Calculated properties

compound; space group; method; magnetization M [μB/atom]
Al5O3(PO4)3; C2; DFT (r2SCAN); 0.0